Calculated properties

Q: What does HSE06+D3 give for C2HgN2Se2 in P21/c (remark: without LO-TO splitting)?
A: The highest-frequency Γ mode without LO–TO splitting is 2284 cm^-1.

Task: estimate the DFT (r2SCAN) result for KTaO3 in Pm-3m (+1.5% uniaxial strain along [110], other dimensions held).
Answer: strain energy 3.054 meV atom⁻¹ and axial stress under uniaxial loading (tensile positive) 5.492 GPa

Task: estimate the PET-OMat-S (machine-learned potential) result for Y6InGa2P3 in C2/m.
Answer: formation energy -1.04 eV atom⁻¹

Q: What does r2SCAN+SOC give for Ca2InGaN2 in P4mm (under 9 GPa)?
A: The volume per atom is 15.5 Å³ per atom.

Task: estimate the DFT (r2SCAN) result for TaPt2 in Immm.
Answer: density 20.02 g/cm^3, average nearest-neighbour interatomic distance 2.792 Å, a 2.827 Å, b 3.928 Å, cell parameter along the c axis 8.531 Å and smallest separation between any platinum atom and another atom 2.791 Å

Q: What does DFT (PBEsol) give for Ba2SiS4 in Ama2?
A: The volume per atom is 27.4 Å³ per atom.

Task: estimate the DFT (r2SCAN) result for HfZr2BC in C2/c.
Answer: volume per atom 16.2 Å³ per atom

Q: What does vdW-DF-cx give for WOBr2I2 in C2/m?
A: The formation energy is -1.09 eV atom⁻¹.